Calculated properties

initially bare α-MoO3(010), after replacing 7.0 O per nm² by 2 F each, 1.29 nm² cell by r2SCAN+rVV10 (remark: a rebuilt layer, which a real surface needn't reach; from a provisional projection; the slab may be too thin) -> ⟨ICOHP⟩ of F–Mo bonds, added F bound to 1 Mo -5.65 eV, mean ICOBI per F–Mo bond, added F with 1 Mo neighbors 0.71
slab of Mo(110) with preadsorbed O (0.50 ML, 2×1 pattern, threefold hollow positions) and 10.7 F atoms subsequently adsorbed per nm², 1.12 nm² surface cell by r2SCAN+rVV10 (remark: a rebuilt layer, which a real surface needn't reach; from a provisional projection) -> ⟨ICOHP⟩ of F–Mo bonds, added F bound to 3 Mo -2.01 eV, mean ICOBI per F–Mo bond, added F with 3 Mo neighbors 0.22